Calculated properties

- the reaction (Cp)* → cyclo[CCHCHCHCH]* + H* on Si-terminated NiSi2(111): harmonic transition-state theory on r2SCAN+rVV10//rev-vdW-DF2 (remark: the same calculation in rev-vdW-DF2 missed its lab check on barriers) log10(kf/s⁻¹) at 200 °C 0.2, log10(kf/s⁻¹) at 300 °C 2.3, log10(kf/s⁻¹) at 400 °C 3.7, log10(k_rev/s⁻¹) at 300 °C, per site at unit coverages 1.9